Calculated properties

[r2SCAN] orthorhombic BiVO4: theoretical density = 6.74 g/cc, formation energy ΔE_cp relative to the most competing phases = 8 meV atom⁻¹, cohesive energy = 5.14 eV per atom; vs expt.: density 6.57 g/cm³ (pucherite)
[r2SCAN+rVV10] NbRhSn half-Heusler: theoretical density = 8.97 g/cc, formation energy ΔE_cp relative to the most competing phases = -149 meV atom⁻¹, cohesive energy = 5.89 eV per atom; vs expt.: density 9.06 g/cm³ (AgAsMg type, powder, X-ray density)
[PBEsol] TaNi9Sb2 (P4/mmm, No. 123): theoretical density = 10.73 g/cc, formation energy ΔE_cp relative to the most competing phases = 18 meV atom⁻¹, electronic density of states at the Fermi level N(E_F) = 0.94 per eV per atom
[r2SCAN] Be2Si2SbP3 (C2, No. 5): theoretical density = 3.26 g/cc, formation energy ΔE_cp relative to the most competing phases = 62 meV atom⁻¹, cohesive energy = 3.98 eV per atom